Computed values

- GaAs, P-on-Ga substitution, in its lowest form at each charge: HSE06 (remark: the same atoms are lower as another defect) V<sub>rel</sub> (q = 0) -1.0 Å^3, rate of change of formation energy with (001) in-plane biaxial tensile strain at charge 0 5 meV/%, minimum ∂E<sub>form</sub>/∂ε over orientations, uniaxial tension along [110] with lateral relaxation, charge state 0 -25 meV/%, strain sensitivity of the defect formation energy under [110] uniaxial tensile stress, signed maximum over orientations (q = 0) 30 meV/%
- 3R-stacked bilayer WS<sub>2</sub> (AbA BcB), sites lettered from the bottom, anions in capitals, in an applied vertical field D/ε0, positive upward, atoms held fixed: rev-vdW-DF2 (remark: not checked against measurements) theoretical energy gap in an applied field of -2 V/nm 1.412 eV, theoretical energy gap in an applied field of -1 V/nm 1.426 eV, theoretical energy gap in an applied field of -0.4 V/nm 1.425 eV, theoretical energy gap in an applied field of 0 V/nm 1.421 eV, theoretical energy gap in an applied field of 0.4 V/nm 1.414 eV, theoretical energy gap in an applied field of 1 V/nm 1.397 eV
- amorphous In-Ga-Zn oxide (In:Ga:Zn = 1:3:2), O atom (bonded to 1 In and 2 Ga; 3.95 Å from the defect) at an O vacancy (charge 0; the missing O was bonded to 1 In, 1 Ga and 1 Zn; nearest metals Ga at 1.4 Å, Zn at 1.6 Å, In at 2.4 Å, Ga at 3.1 Å and In at 3.4 Å): LAK on r2SCAN geometries (remark: such values missed their lab check; a learned potential made the glass) C_Q (e²qQ/h) of ¹⁷O 5.35 MHz
- monoclinic Ga<sub>2</sub>O<sub>3</sub>, In-on-Ga substitution next to interstitial H, charge +1, at a 6-fold site of Ga, C1 symmetry: PBEsol at r2SCAN's lattice defect bond length d_H-O from a single-k-point calculation in the 80-site supercell 1.032 Å, H···O separation between the defect's hydrogen atom and the nearest acceptor it points towards in the 80-site cell with a single k-point 1.617 Å
- 2×1-reconstructed Si(100) with both atoms of each dimer terminated by one H apiece, reaction MoCp2H2 → MoH(C5H5)2* + H* (opening one of the surface's Si-Si bonds; MoCp2H2 = bis(cyclopentadienyl)dihydridomolybdenum), 1.18 nm² cell, gas at 10 Pa: transition-state theory on optB88-vdW//r2SCAN+rVV10 (remark: r2SCAN+rVV10 missed its lab check on sticking probabilities; the product can fall back, so it assumes a further step that takes 1 s) log10(net TOF / s⁻¹) at 150 °C, without competing reactions -11.3, log10(net TOF / s⁻¹) at 250 °C, without competing reactions -9.4, log10(net TOF / s⁻¹) at 350 °C, without competing reactions -9.1, log10(net TOF / s⁻¹) at 450 °C, without competing reactions -9.7
- near-interface N dangling bond back-bonded to two Ga and one Al for Si<sub>3</sub>N<sub>4</sub> on polar Al<sub>0.25</sub>Ga<sub>0.75</sub>N faces, 0.9 Å into the Al0.25Ga0.75N from interface 2, the N face, (000-1), of Al0.25Ga0.75N against Si3N4, total charge 0, reaction: N• + H2 → N-H + H: RPBE + transition-state theory with a kT/h prefactor (remark: one path at one site in one model; the released atom ends up bonded, not free; not checked against measurements) lg(k<sub>f</sub>/s⁻¹), ZPE-corrected, at 125 °C 11.0, lg(k<sub>f</sub>/s⁻¹), ZPE-corrected, at 400 °C 12.0, log10(k<sub>rev</sub>/s⁻¹) with zero-point energy correction at 125 °C 4.8, log10(k<sub>rev</sub>/s⁻¹) with zero-point energy correction at 400 °C 8.3
- W cluster with 6 atoms on Ti(0001), lowest heaped or upright form: PBEsol (remark: the program warned about an electronic state; the slab's magnetism may be an artefact) shortest W-W distance in the cluster 2.42 Å, nearest-neighbor distance to a surface Ti atom 2.45 Å, net spin magnetization of the cluster by Hirshfeld partitioning 0.0 μ_B, cluster adhesion energy referenced to the unrelaxed gas-phase cluster in its supported shape (positive means bound) 21.30 eV
- GaN, Sb-on-Ga substitution, in its lowest form at each charge: HSE06 (remark: not checked against measurements) lowest eigenvalue of the elastic dipole tensor in charge state 0 (positive for lattice expansion) 11.1 eV, P<sub>2</sub> (q = 0), elastic dipole tensor eigenvalue with P<sub>1</sub> ≤ P<sub>2</sub> ≤ P<sub>3</sub> (positive for expansion) 11.1 eV, largest eigenvalue of the defect force-dipole tensor at charge 0 (positive when the defect expands the lattice) 19.9 eV
- the gas-phase dissociative ionization e⁻ + CoOI → CoO + I⁺ + 2 e⁻: CCSD(T)//ωB97X-D3(BJ) (remark: not checked against measurements; includes a large, rough spin-orbit shift) minimum energy thermochemically required for the reaction at 0 K 13.01 eV
- GeSi<sub>3</sub> (P-4m2), Fe-on-Ge substitution, an ordered alloy: r2SCAN with HSE06 band edges (remark: less sure for a partly filled d or f shell; this method missed its lab check) trap level E<sub>t</sub> − E<sub>v</sub> (-1/0) 0.70 eV, trap depth E<sub>c</sub> − E<sub>t</sub> (-1/0) 0.23 eV
- amorphous InGaZnO<sub>4</sub> with 6.9×10¹⁴ OH/cm², reaction O-TaCl4* + H2O → O-TaCl3(OH)* + HCl (co-reactant's ligand exchange; following O-H* + TaCl5 → O-TaCl4* + HCl; the grafted Ta is bonded to one O and one OH of the surface), 1.16 nm² cell: ωB97M-V//r2SCAN+rVV10 (remark: r2SCAN+rVV10 missed its lab check on barriers; a higher saddle may lie on the way; one patch of a glass that a learned potential made; other bonds change too) barrier height referenced to the adsorbed state 1.23 eV, E<sub>a</sub>,overall incl. desorption (largest energy increase from any state to a later one) 1.23 eV
- ZnTe, O-on-Te substitution: HSE06 (remark: a further charge may be stable) most positive thermodynamically stable charge state 0.00 e, lowest stable charge state -2 e
- AlN(0001) with every outermost Al atom capped by NH<sub>2</sub> or NH<sub>3</sub> in a 3:1 ratio, after MoF<sub>6</sub> reacts at N-H* to give N-MoF<sub>5</sub>* and HF, H2 adsorbed, 1.00 nm² cell, gas at 10 Pa: transition-state theory on optB88-vdW//r2SCAN+rVV10 (remark: not checked against measurements; the polar slab has an unscreened field; the precursor's own reaction is doubtful; the reference surface relaxed to a lower form) log10 of the equilibrium site occupancy (fraction of sites) by the intact molecule at 250 °C, neglecting reactions -7.7
- single Cu_Al defect 5.8 Å beneath the Al-terminated RuAl(100) surface: RPBE on rescaled rev-vdW-DF2 geometries (remark: the same calculation in rev-vdW-DF2 missed its lab check on pure metals) energy to replace one aluminum atom with copper using the elemental solids as reservoirs 2.29 eV
- O vacancy in amorphous SiO<sub>2</sub> stack with TaN(001) electrodes and 4.0 extra O per nm², 2.2 Å from the electrode's outer plane at interface 1, at a site bonded to 1 Si + 1 Ta, 8.0×10¹³ per cm²: r2SCAN (remark: one site in one model; not checked against measurements) ΔE<sub>f</sub> at the gate-electrode Fermi level, O<sub>2</sub> molecules as reference 6.20 eV, segregation energy of this site's O to the nearer interface (negative = segregation favored) 2.51 eV
- amorphous In-Ga-Zn oxide (In:Ga:Zn = 2:2:1), 13 non-hydroxyl O atoms (those within 4 Å of the defect) at interstitial H (charge -1; as a hydroxyl; nearest metals Zn at 2.5 Å, In at 2.7 Å, In at 2.8 Å, Ga at 2.9 Å and Zn at 2.9 Å): r2SCAN (remark: not checked against measurements; a learned potential made the glass; it may ionize in a larger cell; metals trap two of the electrons, and in HSE06 such forms are almost never as stable as charge +1; includes a lasting rearrangement of the glass; without the cell's charged background, about 0.2 eV higher per unit of positive charge) mean O 1s binding energy shift in the initial-state approximation, relative to the same atoms without the defect 0.14 eV